Crystal & System & Functional & Remark & Result \\
\hline
bare W(110) slab & reaction SiH3(NSi2H6) → SiH2(NSi2H6)* + H* at a full inhibitor layer of aniline (bound by aniline → C6H6N* + ½ H2; 2.0 per nm²), less one molecule per cell,, A = 1.48 nm² per cell & r2SCAN+rVV10 & - & length of the reacting Si–H bond in the transition-state structure 2.02 Å; length of the reacting Si–W bond in the transition-state structure 2.52 Å; length of the reacting H–W bond in the transition-state structure 1.78 Å \\
bare Ru(0001) & reaction SiH2(NEt2)2 → SiH(NEt2)2* + H* (SiH2(NEt2)2 = bis(diethylamino)silane) at a full inhibitor layer of (dimethylamino)trimethylsilane (bound by SiMe3(NMe2) → SiC5H14N* + ½ H2; 1.9 per nm²), less one molecule per cell,, 1.57 nm² cell & r2SCAN+rVV10 & the inhibitors move aside, over an unknown barrier & length of the reacting Si–H bond in the transition-state structure 2.20 Å; length of the reacting H–Ru bond in the transition-state structure 1.64 Å \\